DFT results

As measured, InN (P63mc) has an electron affinity of 5.8 eV (approximate). At the GGA-PBEsol level, a (110) slab of indium nitride (F4̄3m) (3.5 Å film) shows an EA of 4.36 eV.

According to GGA-PBE, a (110) slab of Mg₂CdO₃ (I4/mmm) (4.4 Å film) has an EA of 3.15 eV.

At the GGA-PBEsol level, Al-site Ge in MnInAl (Fmmm) (25% Ge) shows a density of electronic states g(E) within roughly 0.4 eV on either side of the Fermi level of 0.646 states/eV per atom, a degree of spin polarisation around E_F of -5.05 %, a total spin moment per cell of 6.582 μ_B and a largest single-site spin moment (m_max) of 1.843 μ_B.

According to GGA-PBE, Ag₆AsPO₈ (P23) has a heat of formation of -0.85 eV atom⁻¹.

At the GGA-PBEsol level, InGaAl10As12 (Amm2) shows a hole eff. mass (directional harmonic avg.) of 0.224 m_e, a shear modulus (VRH average) of 38.64 GPa, an isotropic Young's modulus in the Voigt–Reuss–Hill (VRH) scheme of 98.03 GPa, a highest Γ-point phonon frequency of the simulation cell of 376.4 cm^-1, an alloy formation enthalpy from the Pmm2 parent compounds GaAl₅As₆ and InAl₅As₆ of 0.554 meV/atom and a ν_VRH of 0.269.

At the r2SCAN+rVV10 level, the (001) surface of ReSi (P213) (7.1 Å film) (remark: doubtful: it includes the strain energy of another functional's geometry) shows a specific surface energy of 2.85 J m-2.

At the revPBE level, the (100) surface of PtIrSi2 (Pmn21) (3.5 Å film) (remark: doubtful: it includes the strain energy of another functional's geometry) shows a specific surface energy of 1.48 J m-2.

According to GGA-PBEsol, C-site As (next to 1 Si) in ZrSiC₂ (R3m) (under +3.6% of biaxial strain in the (0001) plane (on the ordered crystal's own axes), 1 in 14) has a substitution energy E_sub of 1.38 eV.

In the lab, Pb (Fm-3m) shows a mean surface energy of 0.56 J/m² (generally measured just below melting point). At the PET-MAD-S 1.6 (machine-learned potential) level, the (0001) surface of hcp Pb (P63/mmc) (11.7 Å film) shows a specific surface energy of 0.29 J m-2.

At the HSE06@PBE level, a (010) slab of GaAl₂P₂As (Imm2) (5.9 Å film) shows a VBM depth below vacuum of 5.68 eV.

At the GGA-PBEsol level, the (0001) surface of ilmenite-type LiNbO3 (R-3) (14.2 Å film) shows a mean nearest-neighbour (NN) spacing of 1.922 Å, an extent of the slab's atomic coordinates along the surface normal of 12.43 Å and a minimum atomic pair distance r_min of 1.882 Å.

At the r²SCAN level, a neutral missing H atom in δ-titanium hydride (Fm3̄m) (48-atom cell, H-rich) (remark: doubtful: it includes the strain energy of another functional's geometry) shows a defect formation energy of 0.73 eV.

According to GGA-PBE, C-site Sn in CSi₂ (P3̄m1) (1 in 8) has a density of electronic states g(E) within roughly 0.4 eV on either side of the Fermi level of 0.186 states/eV per atom.

At the GGA-PBE level, a (010) surface slab of AlBN₂ (about 10 Å thick (on the ordered crystal's own axes), with Ga for the outermost Al) shows a VBM depth below vacuum of 5.13 eV.

According to SevenNet-0 (machine-learned potential), the (100) surface of CaMnSi (P4/nmm) (5.9 Å film) has a specific surface energy of 0.94 J m-2.

At the GGA-PBEsol level, a (100) slab of FeCoB₂ (Pmn2₁) (9.0 Å film) (remark: doubtful: it includes the strain energy of another functional's geometry) shows a specific surface energy of 3.43 J m-2.